Calculated properties

Crystal & Space group & Case & Theory & Calculated band gap [eV] & experiment \\
\hline
Ta₂WZrC₄ & Cmmm, #65 & - & rev-vdW-DF2 & 0.00 & - \\
ordered Mg₀.₅Cd₀.₅Se & P4/mmm, #123 & - & HSEsol & 0.24 & - \\
YRh₂Ga₃ & P6/mmm, #191 & - & HSEsol & 0.00 & - \\
CsBiTe2 & R3m & - & M05 & 2.52 & - \\
Na3LiZr2Se6 & C2/m & - & evGW0@r²SCAN & 2.48 & - \\
CsAgPo & P4/nmm & - & HSE & 1.00 & - \\
ScGa₂N₃ & Immm, #71 & - & r²SCANh & 2.85 & - \\
BaCu₂Al & C2/m, #12 & - & rMS-RPBEl & 0.00 & - \\
CuPt-ordered Ga₀.₅Al₀.₅As & - & -0.75% equibiaxial strain in (0001) & GW (G0W0 from HSE06) & 2.09 & - \\
C2F6S & P21/m & at 1 GPa & DD-r²SCANH & 9.66 & - \\
SrGeTeO₆ & P312, #149 & - & HSE & 5.10 & - \\
nickel monotelluride & R3̄m, #166 & - & HSEsol & 0.00 & - \\
Rh₂Co₃Ni & C2/m, #12 & +2% [001] uniaxial strain & AM05 & 0.00 & - \\
ZrCl₃Br & Pmn2₁, #31 & - & HSE06+D3(BJ) & 5.12 & - \\
CdBe₄S₂Se₃ & Imm2, #44 & +1.5% [010] uniaxial strain & r²SCAN+D4 & 2.65 & - \\
Pt₃Pd & I4/mmm, #139 & - & HSE & 0.00 & - \\
YRhInAl₄ & P4/mmm, #123 & - & HSE & 0.00 & - \\
ordered Ba₂Sn₀.₅Si₀.₅Se₄ & Pm, #6 & - & mTASK & 2.83 & - \\
K₂Li₂SnSe₄ & C2/m, #12 & - & HSE12 & 1.45 & - \\
SnPbS₂ & Pm, #6 & - & HSE & 1.00 & SnPbS2 (Pnma): optical gap = 1.05 eV \\
Ta₆CN₅ & P6̄m2, #187 & - & r²SCAN & 0.00 & - \\
WAs & P4/nmm, #129 & - & GGA-PBEsol & 0.00 & - \\
Li₂Na₂HfTe₄ & C222, #21 & - & HISS & 3.66 & - \\
ordered SrRu₂Si₁.₅Ge₀.₅ & Amm2, #38 & 2.5 GPa & HSE & 0.00 & - \\